Calculated properties

Compound & Theory & Result \\
\hline
ScGe(010)/AlSb(100) & r²SCAN+rVV10 & shortest film–substrate distance 2.66 angstrom; interface dipole (ID) -1.55 eV \\
Pm-3m ZrIr3(100) on Pm-3m LaAlO3(100), fit 3 & r²SCAN+rVV10 & shortest film–substrate distance 2.18 angstrom; interface dipole (ID) 2.66 eV \\
P63/mmc Tl(0001) on Fm-3m NaI(100) & r²SCAN+rVV10 & shortest film–substrate distance 3.55 angstrom; interface dipole (ID) 0.316 eV \\
PrMg(100)/Mg$_3$Sb$_2$(0001) & r²SCAN+rVV10 & shortest film–substrate distance 2.80 angstrom; interface dipole (ID) -0.123 eV \\
Au(110)/TiCoSb(110) & r²SCAN+rVV10 & shortest film–substrate distance 2.54 angstrom; interface dipole (ID) 0.870 eV \\
P6/mmm YB2(11-20) on P-3m1 ThCu2P2(10-11) & r²SCAN+rVV10 & shortest film–substrate distance 2.01 angstrom; interface dipole (ID) -0.546 eV \\
Au(111)/Ag$_2$SeO$_4$(001) & r²SCAN+rVV10 & shortest film–substrate distance 2.37 angstrom; interface dipole (ID) -0.871 eV \\
P4/mmm FePt(100) on Pnma GdGaO3(001) & r²SCAN+rVV10 & shortest film–substrate distance 1.98 angstrom; interface dipole (ID) 0.0765 eV \\
Au(111)/Ba$_2$ZnSb$_2$(010) & r²SCAN+rVV10 & shortest film–substrate distance 2.73 angstrom; interface dipole (ID) 2.74 eV \\
Ba$_2$Nb$_5$O$_9$(001)/BeTe(100), coincidence cell 2 & r²SCAN+rVV10 & shortest film–substrate distance 1.51 angstrom; interface dipole (ID) -1.95 eV \\
BP(100)/MgF$_2$(100), coincidence cell 2 & r²SCAN+rVV10 & shortest film–substrate distance 2.82 angstrom \\
P-3m1 Ta2C(10-10) on Pnma LaLuO3(111) & r²SCAN+rVV10 & shortest film–substrate distance 1.95 angstrom; interface dipole (ID) 2.13 eV \\
LiTl(111)/Bi$_2$Te$_2$S(0001) & r²SCAN+rVV10 & shortest film–substrate distance 2.61 angstrom; interface dipole (ID) -0.881 eV \\
Cmcm Hf3AlN(021) on I-42d AgAlS2(101) & r²SCAN+rVV10 & shortest film–substrate distance 2.50 angstrom; interface dipole (ID) 0.0421 eV \\
NiSi$_2$(110)/CdTe(110) & r²SCAN+rVV10 & shortest film–substrate distance 2.65 angstrom; interface dipole (ID) 0.280 eV \\
TaS$_3$(10$\bar{1}$)/Si(111) & r²SCAN+rVV10 & shortest film–substrate distance 2.18 angstrom \\